[r²SCAN] LiZn₆Mo₁₆TcO₅₆ (P1, #1): density = 3.48 g/cm³, E_compound − E_competing phases = 79 meV per atom, energy of cohesion = 5.28 eV per atom
[r²SCAN+U+rVV10] Co₃Ge₂O₅Cl₄ (Cm, #8): density = 4.16 g/cm³, E_compound − E_competing phases = 63 meV per atom
[r²SCAN+rVV10] Hf₃SiO₈ (P4̄3m, #215): density = 9.26 g/cm³, E_compound − E_competing phases = 59 meV per atom, energy of cohesion = 7.60 eV per atom
[r²SCAN] HfZrFe₄Si₂ (P4/mmm, #123): density = 9.01 g/cm³, E_compound − E_competing phases = 223 meV per atom, energy of cohesion = 5.30 eV per atom
[r²SCAN] MgAl₃ (P6₃/mmc, #194): density = 2.53 g/cm³, E_compound − E_competing phases = 39 meV per atom, energy of cohesion = 3.09 eV per atom, DOS at EF = 0.39 per eV per atom
[GGA-PBEsol] ZrMo₃N₆ (P6₃/mcm, #193): density = 7.51 g/cm³, E_compound − E_competing phases = 16 meV per atom, DOS at EF = 0.36 per eV per atom
[r²SCAN] Li₂Ba₃Cu₂MgGe₂SiS₁₂ (P1, #1): density = 3.50 g/cm³, E_compound − E_competing phases = 46 meV per atom, energy of cohesion = 4.19 eV per atom
[revTPSS] W₂NiRu (Pmmn, #59): density = 15.98 g/cm³, DOS at EF = 0.66 per eV per atom
[r²SCAN+rVV10] Cu₂GeI₄ (R3̄m, #166): density = 5.57 g/cm³, E_compound − E_competing phases = 10 meV per atom, energy of cohesion = 2.82 eV per atom
[r²SCAN] MnTi₂N₃ (I4/mmm, #139): density = 5.64 g/cm³, E_compound − E_competing phases = 17 meV per atom, energy of cohesion = 5.97 eV per atom, DOS at EF = 0.34 per eV per atom
[r²SCAN] ZrGa₂Al (I4̄m2, #119): density = 6.20 g/cm³, energy of cohesion = 4.27 eV per atom, DOS at EF = 0.268 per eV per atom
[vdW-DF3-opt2] Al₂S₃ (P321, #150): density = 2.45 g/cm³, E_compound − E_competing phases = 53 meV per atom; vs experiment: Al2S3 (wurtzite): density = 2550 kg/m³, or 2.55 g/cm³
[r²SCAN] Ru₄SeS₇ (R3̄, #148): density = 6.42 g/cm³, E_compound − E_competing phases = 19 meV per atom, energy of cohesion = 4.68 eV per atom
[r²SCAN] CsHf4O7N (P42/m): density = 8.49 g/cm³, E_compound − E_competing phases = 13 meV per atom, energy of cohesion = 7.19 eV per atom
[r²SCAN] Y4Hf6Ga2N5 (C2/m): density = 9.57 g/cm³, energy of cohesion = 6.30 eV per atom, DOS at EF = 0.39 per eV per atom
[r²SCAN] Ni₂Pt (Cmcm, #63): density = 14.07 g/cm³, E_compound − E_competing phases = 7 meV per atom, energy of cohesion = 5.09 eV per atom, DOS at EF = 1.10 per eV per atom